At the r2SCAN level, a carbon interstitial paired with nitrogen in an interstitial position in 4H-SiC (space group P6_3mc, No. 186) (4H polytype, charge +1, Cs symmetry, local vibrational mode: the highest of 5) shows a ¹²C→¹³C isotope shift of the harmonic frequency for the defect's C atom of -38.1 1/cm and a harmonic isotopic shift Δν relative to ¹²C on ¹³C labeling of a single site 1.34 Å from the C of the defect of -17.3 1/cm.
According to r2SCAN, a substitutional platinum impurity paired with oxygen in an interstitial position in diamond cubic Si (charge +1, Cs symmetry, local vibrational mode: the highest of 2, an asymmetric Si-O-Si stretch) has a harmonic ¹⁶O → ¹⁸O isotope shift for the defect O atom of -51.5 1/cm.
At the r2SCAN level, a nitrogen interstitial paired with a nitrogen interstitial in wurtzite GaN (space group P6_3mc, No. 186) (charge +2, Cs symmetry, local vibrational mode: the 5th highest of 8 found about its light atoms, in a phonon gap) (remark: its lab check passed, but had no case like this; the defect has a further local mode, which wasn't calculated) shows a change in harmonic vibrational wavenumber upon ¹⁵N labeling of both ¹⁴N atoms in the defect of -2.5 1/cm.
At the r2SCAN level, N on O's site next to interstitial H in alpha-quartz SiO2 (space group P3221) (charge 0, C1 symmetry, local vibrational mode: the 2nd highest of 3, a bend or wag of H across its bond to N) (remark: may lie within the host's longitudinal optical band) shows a Δω_harm (¹⁴N → ¹⁵N at the defect N) of -12.5 1/cm.
At the r2SCAN level, substitutional carbon on the oxygen site paired with substitutional niobium on the hafnium site in monoclinic HfO2 (charge +2, at a 3-fold site of O, C1 symmetry, local vibrational mode: the only one, mainly a stretch of O-C) (remark: its lab check passed, but had no case like this) shows a ¹²C→¹³C isotope shift of the harmonic frequency for the defect's C atom of -22.9 1/cm and a change in harmonic vibrational frequency on ¹⁸O labelling of one ¹⁶O lying 1.42 Å from the C of the defect of -17.3 1/cm.
At the r2SCAN level, substitutional carbon on the oxygen site in HfZrO4 (space group Pc, No. 7) (polar orthorhombic phase, Hf and Zr in alternate (001) planes, charge -2, at a 4-fold site of O, C1 symmetry, local vibrational mode: the only one) (remark: its lab check passed, but had no case like this) shows a ¹²C→¹³C isotope shift of the harmonic frequency for the defect's C atom of -26.0 1/cm.
At the r2SCAN level, C on Al's site next to Si on Al's site in α-Al2O3 (space group R-3c) (charge +2, C3 symmetry, local vibrational mode: the highest of 2, 2-fold degenerate) (remark: its lab check passed, but had no case like this) shows a ¹²C→¹³C isotope shift of the harmonic frequency for the defect's C atom of -41.0 1/cm.
At the r2SCAN level, carbon in an interstitial position in β-Si3N4 (charge +2, Cs symmetry, local vibrational mode: the highest of 2, an asymmetric N-C-N stretch) (remark: the structure may be metastable in r2SCAN) shows a ¹²C→¹³C isotope shift of the harmonic frequency for the defect's C atom of -27.0 1/cm.